{"compound": "β-Si3N4(0001) with 6.0 NH2 and 6.0 NH per nm²", "system": "reaction N-Ta(NtBu)(NEt2)2* + N2H4 → N-Ta(NtBu)(NEt2)(NHNH2)* + HNEt2 (co-reactant's ligand exchange; following N-H* + Ta(NtBu)(NEt2)3 → N-Ta(NtBu)(NEt2)2* + HNEt2; the grafted Ta is bonded to one NH of the surface), 1.50 nm² cell", "method": "HSE06-D3(BJ)//r2SCAN+rVV10", "computed E_LUMO − E_HOMO of the thin slab before the step (surface states counted) [eV]": 4.08, "E_HOMO − E_vac of the slab before the reaction step [eV]": -4.87, "pre-reaction slab LUMO (vs. vacuum) [eV]": -0.79, "computed HOMO–LUMO gap of the thin slab at the TS (including surface states) [eV]": 4.09, "computed thin-slab Eg including surface states after reaction and desorption of any gaseous byproduct [eV]": 4.17, "energy of the slab's highest occupied state with respect to vacuum after reaction and desorption of any gaseous byproduct [eV]": -5.06}
{"compound": "the reaction Ta(N(CH3)2)5(NH)* + H* → Ta(N(CH3)2)4(NH)* + HN(CH3)2* on N-terminated ε-TaN(10-11)", "method": "RPBE//rev-vdW-DF2", "remark": "this method puts whole depositions too far uphill", "ΔrE for separately adsorbed species [eV]": -2.30}
{"compound": "clean GaN(10-10) surface", "system": "etch step ClF3(g) → ClF (on 1 N) + 2 F (each on 1 Ga) (ClF3 breaking its Cl-F bond), 0.99 nm² surface cell", "method": "RPBE//r2SCAN+rVV10", "remark": "not checked against measurements; the path was followed in a higher electronic state", "E(product) − E(separated reactants) [eV]": -3.72}
{"compound": "reaction Mo(N(CH3)2)4* + H* → Mo(N(CH3)2)3* + HN(CH3)2* on Si-terminated Mo5Si3(110)", "method": "RPBE//rev-vdW-DF2", "remark": "a lower path, on which other bonds change too, may exist; a much lower path may exist", "activation barrier with respect to the separately adsorbed reactants [eV]": 2.97}
{"compound": "the gas-phase ligand exchange MoCl4 + GeH4 → MoHCl3 + GeH3Cl", "method": "PW6B95-D3(BJ)//ωB97X-D3(BJ)", "remark": "not checked against measurements", "ΔH_rxn at 298 K [kJ mol⁻¹]": 43.3}
{"compound": "fifth intermediate in the aqueous cleavage of the Si-N bond of Si(NH2)3-NHBH2 (a cluster model of SiBN) by water (helped by H3PO4)", "system": "3 further explicit waters, etchant at 1 mol/L, associative path; at this point: adduct", "method": "ωB97M-V/SMD//B3LYP-D4", "WBI of the Si–N bond to the leaving group": 0.33, "IAO charge on the central Si atom [e]": 1.76, "IAO charge on the leaving N [e]": -0.82}
{"compound": "rearranged form of bare monoclinic HfO2(001), then modified (O replaced by 2 F: 0.9 per nm²)", "system": "recoil ejection of HfF from the surface, kick along the outward normal to the group HfF as a whole with ligands that it shared with its neighbours, which has 6 Hf-O and 1 F-Hf bonds to the surface and whose Hf lies 1.42 Å below the highest atom, 1.06 nm² cell at 0 K, one trajectory after a recoil of 23.85 eV, the departing fragment being the kicked atoms with any ligands that hung on them, less any that have broken away", "method": "r2SCAN molecular dynamics", "departing fragment's kinetic energy normal to the surface at 10.56 fs [eV]": 21.41, "departing fragment's kinetic energy normal to the surface at 22.54 fs [eV]": 17.74, "departing fragment's kinetic energy normal to the surface at 35.19 fs [eV]": 15.06, "departing fragment's kinetic energy normal to the surface at 48.82 fs [eV]": 12.71, "departing fragment's kinetic energy normal to the surface at 64.29 fs [eV]": 10.09, "departing fragment's kinetic energy normal to the surface at 80.13 fs [eV]": 8.02}
{"compound": "reaction [CeF2(H2O)7]²⁺ ⇌ [CeF2(OH)(H2O)5]⁺ + H2O + H⁺ in aqueous solution", "method": "r2SCAN-D4/SMD//B3LYP-D4 with no outer waters and a literature proton hydration energy", "remark": "the same calculation in ωB97M-V/SMD missed its lab check; the method's mean absolute error on like measurements is 4.0 log units", "acid dissociation exponent at 25 °C": -1.6}
{"compound": "the product complex of the gas-phase abstraction MoCp2Cl2 + H → MoCp2Cl + HCl", "system": "doublet", "method": "ωB97X-D3(BJ)", "Mo-Cl bond length (bond that breaks during the reaction) [Å]": 3.96, "Mayer bond order of the Mo–Cl bond broken in the reaction": 0.05, "separation of the hydrogen and chlorine atoms between which the reaction forms a bond [Å]": 1.30, "MBO(H–Cl) for the bond formed during the reaction": 0.89}
{"compound": "amorphous oxide with a metal composition of In:Ga:Zn = 2:3:1", "system": "Zn atom (bonded to 4 O; 2.84 Å from the defect) at an O vacancy holding one H (charge +1; as H on metal; the missing O was bonded to 1 In, 2 Ga and 1 Zn; nearest metals Ga at 1.8 Å, Zn at 2.2 Å, In at 2.4 Å, Ga at 3.1 Å and Zn at 3.5 Å)", "method": "HSE06 on r2SCAN geometries", "remark": "such values missed their lab check; a learned potential made the glass; includes a lasting rearrangement of the glass", "C_Q(⁶⁷Zn) [MHz]": -23.3}
{"compound": "a single Fe adatom on α-cristobalite SiO2(101) with 4.9 F per nm²", "system": "unreacted with the surface", "method": "PBEsol", "remark": "the same calculation in r2SCAN+rVV10 missed its lab check", "−E_ads, relative to the free atom (positive for stable adsorption) [eV]": 0.09}
{"compound": "reaction Rh(C2H4)2(Cp)* + H* → Rh(C2H4)2* + CpH* on Rh(211) precovered with 11.2 H per nm²", "system": "surface cell area 1.78 nm²", "method": "optB88-vdW//rev-vdW-DF2", "remark": "the same calculation in rev-vdW-DF2 missed its lab check on clean surfaces' barriers; an adsorbate's ring lies on the surface, and has nearly left its metal; an adsorbed state may be short-lived; only an estimate, as no saddle converged", "activation barrier with respect to the separately adsorbed reactants [eV]": 0.64}
{"compound": "the product complex of the gas-phase ligand exchange PtH(MeCp)(CH3)2 + AlH3 → PtH2(MeCp)(CH3) + AlH2(CH3)", "system": "singlet", "method": "PBE0-D3(BJ)//ωB97X-D3(BJ)", "remark": "not checked against measurements", "enthalpy relative to the separated reactants at 298 K [kJ mol⁻¹]": -124.0}
{"compound": "amorphous In-Zn oxide (In:Zn = 2:1)", "system": "O atom (bonded to 3 In and 1 Zn; 3.58 Å from the defect) at interstitial H (charge -1; as a hydroxyl; nearest metals In at 2.4 Å, In at 2.7 Å, In at 2.7 Å, In at 2.8 Å and Zn at 2.8 Å)", "method": "LAK on r2SCAN geometries", "remark": "such values missed their lab check; a learned potential made the glass; the structure isn't a minimum in HSE06; it may ionize in a larger cell; metals trap two of the electrons, and in HSE06 such forms are almost never as stable as charge +1", "¹⁷O quadrupole coupling C_Q (eQV_zz/h) [MHz]": -2.69}
{"compound": "MoSi2", "space_group": "I4/mmm, No. 139", "system": "diffusion of interstitial vanadium", "method": "r2SCAN", "remark": "not checked against measurements", "migration barrier within the (001) plane [eV]": 0.83, "migration barrier in all three dimensions [eV]": 2.29}
{"compound": "Mo substituting for Cu at the (211) twin boundary in θ-CuAl2", "system": "substituting for Cu 3.1 Å from the boundary plane, one solute atom per 0.74 nm²", "method": "r2SCAN", "remark": "not checked against measurements", "E_seg relative to a substitutional site in bulk CuAl2 (negative if bound) [eV]": -0.29}